DFT results

Compound; Symmetry; Case; Method; Remark; Surface energy [J/m²]
Mn(110) slab; Fm-3m; 16.1 Å thick; MEAM (force field); -; 1.5
CdSnPAs(11-20) slab; R3m; 6.4 Å thick; PBE; doubtful: it includes the strain energy of another functional's geometry; 0.4
Fe5Ni; Cmmm; (010) surface, 3.9 Å film; EAM (force field); -; 1.5
MoP2(100) slab; C2/m; 14.7 Å thick; PBE; doubtful: it includes the strain energy of another functional's geometry; 1.5
orthorhombic MgGeN2; Pna21; (010) surface, 10.0 Å film; PBEsol; -; 1.8
NbAs(100) slab; I41md; 3.5 Å thick; PET-MAD-S 1.6 (machine-learned potential); -; 1.9
WSiC2(11-20) slab; P63mc; 4.6 Å thick; PET-MAD-S 1.6 (machine-learned potential); -; 2.2
δ-Al3Ni2(0001) slab; -; 4.9 Å thick; PBE; -; 1.6